Q: What does one-shot HSE06 on r2SCAN+rVV10 orbitals and geometries give for a vacuum-separated Hf0.5Zr0.5O2 (111) slab containing 5 cation layers and constructed from the monoclinic structure (space group P21/c) (Hf and Zr on alternating planes, each surface covered with 3 NH3 per 49 Å² cell) (remark: this method missed its lab check; sensitive to the arrangement of H; the k-mesh can miss a band edge)?
A: The ionization energy from the bulk VBM averaged over both surfaces is 5.23 eV.